Computed values

We ran PBE+U on Pb5HfCr4O15 (Cmm2) and found that its total magnetic moment per atom is 0.00 μB per atom.

We ran PBEsol on Eu2PtAu (Fm-3m) (+2.4% biaxial strain in the (001) plane) and found that its total magnetic moment per atom is 3.46 μB per atom.